DFT results

(001)-oriented polar orthorhombic ZrO₂ (space group Pca2_1) between short-circuited hafnium-terminated HfN(111) electrodes (8 cation planes thick, rock-salt HfN strained to fit the film, abrupt single-domain model, polarization counted from cubic fluorite, at the interface that the polarization points away from) was studied in r2SCAN+rVV10 (remark: not checked against measurements; the film reconstructed here), where its film–electrode spacing, measured from the outermost cations to the first electrode plane equals 2.89 Å, its Δz_buckling (first electrode layer) equals 0.15 Å, its area-normalized Bader charge of the adjacent half-electrode equals 5.43 e/nm², its average Bader charge of the film's outermost O atoms equals -1.39 e and its maximum height of the film's O atoms above its outermost cation plane equals 1.61 Å. A C atom (in C8H11O2Si; bonded to H and 2 C; one of 5 alike) of the adsorbed product of the step O-H* + SiPh(OMe)3 → O-SiPh(OMe)2* + MeOH on α-cristobalite SiO2(101) with 4.9 single silanols per nm² (coverage 0.61 per nm²) was studied in HSE06 ΔSCF on r2SCAN+rVV10 geometries (remark: its lab check passed, but had no case like this; the product may have lower forms), where its BE(C 1s) relative to E_vac of the surface prior to adsorption (single-line experimental calibration) equals 290.45 eV. Within a collision-limit estimate on ωB97M-V//PBE0-D3(BJ) with Lindemann falloff, the gas-phase reaction PhEt → cyclo[C(CH2)CHCHCHCHCH] + CH3 (PhEt: ethylbenzene) (remark: not checked against measurements) is found to have a decadic logarithm of the maximum rate coefficient in s⁻¹ at 300 °C in 100 Pa of N₂ of -11.3. Within DFT-PBEsol, Sr₅Ti₄O₁₃ (Ruddlesden-Popper) ((001) film at -2% biaxial strain, space group Ccce, the ideal Ruddlesden-Popper cell's axes a ≤ b) (remark: not checked against measurements) is found to have a length of lattice vector a of 3.808 Å, a lattice parameter b of 3.808 Å, a length of lattice vector c of 36.409 Å, a cell volume per formula unit of 263.99 Å3 and a mean octahedron–anion–octahedron bond angle of 170.5 degrees. Within r2SCAN on r2SCAN+rVV10 geometries, an F atom (bonded to Ta; F-Ta 1.88 Å) of intact adsorbed TaF5 on clean (0001) surface of ruthenium (0.99 nm⁻² coverage) (remark: a charge-transfer final state, so the main line may lie higher) is found to have a QTAIM charge of F in the presence of the core hole, including the hole's charge of 0.03 e and a ΔN_Bader of the adsorbate (core-hole state minus ground state, overestimates charge transfer) of 0.75. Within ωB97M-V//ωB97X-D3(BJ), the gas-phase reaction Al(CH3CH(CH3)O)(CH3)2 + SiH3NHSiH3 → Al(N(SiH3)2)(CH3)2 + CH3CH(CH3)OH (second reactant: a molecular model of an imide bridge; surface modeled: silicon nitride) (remark: not checked against measurements; the saddle lies below the separated products) is found to have a ΔH‡(298 K) relative to separated reactants on the singlet surface of -29.7 kJ/mol. Within DFT-r2SCAN, an O atom (bonded to 2 In and 1 Zn; to 3 In and 1 Zn without the defect; 2.09 Å from the defect) at an O vacancy (charge +2; the missing O was bonded to 3 In and 1 Zn; nearest metals In at 2.1 Å, Zn at 2.5 Å, In at 2.6 Å, In at 2.6 Å and In at 3.5 Å) in amorphous In-Zn mixed oxide with a molar In-to-Zn ratio of 1:1 (remark: not checked against measurements; a learned potential made the glass; includes a lasting rearrangement of the glass; without the cell's charged background, about 0.2 eV higher per unit of positive charge; with the core hole its sign may differ) is found to have an initial-state O 1s core-level shift (CLS) from the mean O binding energy in the defect-free film of -0.38 eV and an initial-state contribution to the O 1s binding energy shift, referenced to the same atom with no defect present of -0.08 eV. Within r2SCAN ΔSCF, the (B_Si–Cᵢ) defect complex in 4H-CSi (4H polytype, charge +1, on the Si site with 4 C at 1.88 to 1.89 Å, atom: B with 3 C at 1.46 to 1.57 Å, part of the defect) (remark: such values missed their lab check, which had only other elements) is found to have a ΔE_B(B 1s) relative to B_Si (q = -1) of 0.75 eV, an initial-state contribution to the B 1s core-level shift relative to substitutional B on the Si site in charge state -1 of 0.45 eV and a final-state contribution to the B 1s core-level shift relative to B on the Si site in charge state -1 of 0.30 eV. One H2 molecule in Nb₂O₅ (amorphous) (closest guest–host pair H···O at 2.12 Å, in one cell's bottleneck, bounded by a ring of 5 Nb plus 5 O and centred 1.75 Å from the nearest atom of the glass without the guest) was studied in PBE0-D3(BJ) on r2SCAN+rVV10 geometries (remark: not checked against measurements; a learned potential made the glass), where its permeation activation energy E_P (maximum along the most favorable pathway through the glass, measured from the free gas) equals 0.82 eV and its energy barrier for diffusion along the easiest path through the glass (highest point minus lowest-energy site) equals 0.98 eV. Within RPBE//r2SCAN+rVV10, the reaction O-H* + SiMe3(OEt) → O-SiMe3* + EtOH (first ligand exchange) on hydroxylated α-Al₂O₃(0001) with 15.3 bridging OH/nm² (lateral cell area of 1.37 nm²) (remark: r2SCAN+rVV10 missed its lab check on barriers) is found to have a barrier height referenced to the adsorbed state of 2.03 eV, a relative energy of the transition state (zero = separated reactants) of 2.33 eV, an E_a,rev (from an intermediate) of 0.03 eV and an energetic span δE, max(E_j − E_i) with state j after state i, desorption included of 2.33 eV. Within r2SCAN+rVV10, 5-layer MoS₂ with AbA BcB AbA CaC AcA stacking (site order: bottom to top, uppercase = anion) (remark: not checked against measurements) is found to have an electrostatic potential offset of layer 5 relative to layer 4 (averaged over each layer's atoms, layers labelled from the bottom) of -7.6 mV and a transferred electron density Δn from layer 4 (lower) to layer 5 (upper) of 0.10 ×10¹² cm⁻². Within r2SCAN+rVV10//rev-vdW-DF2, H₂O₂* dissociation to OOH* + H* at the (111) surface of rhodium (remark: not checked against measurements; a bond is so stretched that an adsorbate may be little more than its pieces; the slab's lower magnetic state isn't used) is found to have a reaction energy with each species adsorbed separately of -0.25 eV. The initial uptake of tetrakis(ethylmethylamido)hafnium after the inhibitor (dimethylamino)trimethylsilane (100 Pa; a layer with a one-molecule gap in each cell wherever it stays) on bare W(110) vs. amorphous Si₃N₄ (4.3 nm⁻² NH₂, 4.3 nm⁻² NH) (precursor pressure of 10 Pa) was studied in transition-state theory on rev-vdW-DF2//r2SCAN+rVV10 (no better than guessing on published processes) (remark: this method missed its lab check on sticking probabilities; first steps on ideal surfaces, not a film's selectivity; one patch of a glass that a learned potential made; the slab has a lower form; this approach missed its lab check on selectivity), where its log10 of the uptake rate ratio of W(110) to Si₃N₄ at 150 °C equals 2.2, its log10 of the uptake rate ratio of W(110) to Si₃N₄ at 250 °C equals 3.5 and its log10 of the uptake rate ratio of W(110) to Si₃N₄ at 350 °C equals 3.8. the gas-phase reaction Hf(CH3O)(MeCp)2(CH3) + Si(OH)(NH2)3 → Hf(OSi(NH2)3)(MeCp)2(CH3) + CH3OH (second reactant: a molecular model of a silanol on nitride; surface modeled: silicon nitride) was studied in PW6B95-D3(BJ)//ωB97X-D3(BJ) (remark: not checked against measurements), where its molar reaction enthalpy Δ_rH at T = 298 K equals -27.8 kJ/mol. Within RPBE//r2SCAN+rVV10, the removal of one surface atom as PF3(g) on F/InP(110) with 16.3 F atoms nm⁻² adsorbed on the originally clean surface (A = 1.47 nm² per surface cell) (remark: not checked against measurements; a rebuilt layer, which a real surface needn't reach; an upper bound) is found to have a lowest-energy removal cost among the sites examined, any ligands taken off the surface of -0.42 eV. Within DFT-HSE06, the V_O-2H complex in a-GaZnO with Ga:Zn = 5:1 (remark: a learned potential made the glass; not checked against measurements; the RPA puts such levels lower in energy) is found to have a transition energy E(+2/0), standard deviation over sites of 0.24 eV and a SD of the (+2/0) CTL over sites, with any downhill hop taken in both charge states of 0.31 eV. Within a mean-field microkinetic model on r2SCAN+rVV10//rev-vdW-DF2 (worse than guessing on published processes), the TiF₄/purge/Si₃H₈/purge sequence for thermal TiSi₂ ALD on C54-TiSi₂(111) with Si termination (doses: 10 Pa for 2 s then 100 Pa for 10 s, with 5 s purges) (remark: this model missed its lab check; some by-products' volatility is assumed; saturation is unsure, as dense layers rebuild the surface; self-limited growth) is found to have a net Si GPC at 300 °C of 1.7 atoms/nm² and a net Ti GPC at 300 °C of 0.85 atoms/nm². Within HSE06 on r2SCAN geometries, a Zn atom (bonded to 4 O at 1.89 to 2.04 Å) in amorphous In-Ga-Zn oxide (In:Ga:Zn = 1:3:6) (defect-free, quenched sample 2) (remark: such values missed their lab check; a learned potential made the glass) is found to have a ⁶⁷Zn C_Q of 18.6 MHz. the gas-phase dissociative electron attachment e⁻ + GeMe3(OtBu) → GeMe2(OtBu)⁻ + CH3 was studied in r2SCAN-D4//ωB97X-D3(BJ) (remark: not checked against measurements), where its thermochemical threshold at 0 K equals 1.58 eV. Within r2SCAN+rVV10, one Kr atom in Si₃₂C₁₆O₄₈H₃₂ supercell representing OSG (SiCOH) with one CH₂ bridge per three oxygen bridges (lowest-energy interstitial site of one cell, centre 2.96 Å from the nearest pristine host atom, shortest contact with the host Kr···H 3.00 Å, static configuration) (remark: the glass is a bond-switching model) is found to have a rigid-host harmonic ω_max of the guest of 40 cm⁻¹ and a 2nd highest harmonic normal-mode frequency of the gas species with the glass network fixed of 30 cm⁻¹. Within LAK on r2SCAN geometries, an O atom (of a hydroxyl; neighbours In at 2.14 Å (which has 6 O), In at 2.19 Å (6 O); H at 0.979 Å; 0.98 Å from the defect) at interstitial H (charge -1; as a hydroxyl; nearest metals Zn at 2.2 Å, In at 2.4 Å, In at 2.6 Å, In at 2.7 Å and Ga at 3.0 Å) in non-crystalline In–Ga–Zn oxide with [In]:[Ga]:[Zn] = 3:1:2 (remark: such values missed their lab check; a learned potential made the glass; metals trap two of the electrons, and in HSE06 such forms are almost never as stable as charge +1; the sign means little, as η is near 1) is found to have a ¹⁷O quadrupole coupling C_Q (eQV_zz/h) of -5.97 MHz and a quadrupole asymmetry parameter η of 0.78. Within DFT-r2SCAN, a C_O center in monoclinic HfO₂ [P2₁/c] (3-coordinate O site, mean O–Hf bond length 2.08 Å, spin-only moments 0 μB (charge +2) and 1 μB (charge +1), charge +2 in a higher-lying local minimum) (remark: one charge is never the lowest (negative U); the spin is unsure; a lower electronic state was found; such values missed their lab check) is found to have a FWHM at 0 K of the luminescence from electron capture by a centre of charge +2 of 0.53 eV. the aqueous cleavage of the Si-N bond of Si(NH2)2F-NH2 (a cluster model of silicon nitride) by OH⁻ (3 further explicit waters, etchant at 1 mol/L, associative path) was studied in ωB97M-V/SMD//B3LYP-D4 (remark: this method missed its lab check), where its electronic energy of the adduct (third intermediate) referenced to the infinitely separated reactants equals -85.3 kJ/mol, its ΔE(INT4, adduct) vs. separated reactants equals -87.6 kJ/mol, its electronic energy of TS4 (Si–N bond cleavage) relative to the separated reactants equals -85.2 kJ/mol and its E_el(product complex) − E_el(separated reactants) equals -113.7 kJ/mol. An O atom (bonded to 2 In and 2 Zn; to 3 In and 2 Zn without the defect; 3.99 Å from the defect) at interstitial H (charge +1; as a hydroxyl; nearest metals Zn at 2.4 Å, Zn at 2.4 Å, Zn at 2.4 Å, In at 2.5 Å and In at 2.7 Å) in amorphous In-Zn mixed oxide with a molar In-to-Zn ratio of 1:3 was studied in HSE06 on r2SCAN geometries (remark: such values missed their lab check; a learned potential made the glass; the sign means little, as η is near 1), where its ¹⁷O quadrupole coupling C_Q (eQV_zz/h) equals 1.33 MHz.